Computed values

Q: What does r2SCAN+rVV10 give for a short-circuited W(110)/ZrO$_{2}$(001)/W(110) capacitor with a polar Pca2_1 film (8 cation planes thick, bcc W strained to fit the film, abrupt single-domain model, polarization counted from cubic fluorite, with 1/2 O added for each outermost cation at its top interface, polarized toward the top interface) (remark: not checked against measurements)?
A: The out-of-plane zero-field polarization of the structure in the film's middle (counted from cubic fluorite) is 50.7 μC/cm², the electric displacement field in the film's middle is 49.9 μC/cm², the out-of-plane strain in the film's middle (relative to the bulk at the same in-plane lattice) is 0.0 % and the mean out-of-plane polar cation-anion offset in the bulk is 0.29 Å.